First-principles data

Formula & Symmetry & System & Theory & Nuclear quadrupole splitting of Au [mm/s] \\
\hline
Ca$_4$Au & Pm-3m & 197Au Mössbauer spectrum & r2SCAN meta-GGA & 0.00 \\
TiNiAuZn & F-43m & 197Au Mössbauer spectrum & r2SCAN meta-GGA & 0.00 \\
BaSrAuBi & F-43m & 197Au Mössbauer spectrum & r2SCAN+rVV10 & 0.00 \\
LaMgAuZn & F-43m & 197Au Mössbauer spectrum & r2SCAN meta-GGA & 0.00 \\
Y$_2$PtAu & Fm-3m & 197Au Mössbauer spectrum & r2SCAN meta-GGA & 0.00 \\
CaAu2Bi & Fm-3m & 197Au Mössbauer spectrum & r2SCAN meta-GGA & 0.00 \\
AgAuZn4 & F-43m & 197Au Mössbauer spectrum & r2SCAN meta-GGA & 0.00 \\
Pt$_2$AuBi$_4$ & Fd-3m & 197Au Mössbauer spectrum & r2SCAN+rVV10 & 0.00 \\
SmAu2In & Fm-3m & 197Au Mössbauer spectrum & r2SCAN meta-GGA & 0.00 \\
ZrNi4Au & F-43m & 197Au Mössbauer spectrum & r2SCAN meta-GGA & 0.00 \\
CaMgAgAu & F-43m & 197Au Mössbauer spectrum & r2SCAN meta-GGA & 0.00 \\
Li$_3$Au & Fm-3m & 197Au Mössbauer spectrum & r2SCAN meta-GGA & 0.00 \\
MnPdAuAl & F-43m & 197Au Mössbauer spectrum & r2SCAN meta-GGA & 0.00 \\
Sr$_2$Ca$_6$IrAu & Fm-3m & 197Au Mössbauer spectrum & r2SCAN meta-GGA & 0.00 \\
B2 YbAu & - & 197Au Mössbauer spectrum & r2SCAN meta-GGA & 0.00 \\
Au$_2$TiAl & Fm-3m & 197Au Mössbauer spectrum & r2SCAN meta-GGA & 0.00 \\
Y$_{12}$Ni$_6$Au & Im-3 & 197Au Mössbauer spectrum & r2SCAN meta-GGA & 0.00 \\
YScAgAu & F-43m & 197Au Mössbauer spectrum & r2SCAN meta-GGA & 0.00 \\
TiCu$_2$Au & F-43m & 197Au Mössbauer spectrum & r2SCAN meta-GGA & 0.00 \\
CaAgAuIn & F-43m & 197Au Mössbauer spectrum & r2SCAN meta-GGA & 0.00 \\
CaLaAgAu & F-43m & 197Au Mössbauer spectrum & r2SCAN meta-GGA & 0.00 \\
BaSrAuZn & F-43m & 197Au Mössbauer spectrum & r2SCAN meta-GGA & 0.00 \\
TiPtAuAl & F-43m & 197Au Mössbauer spectrum & r2SCAN meta-GGA & 0.00 \\
BaAu & Fm-3m & 197Au Mössbauer spectrum & r2SCAN meta-GGA & 0.00 \\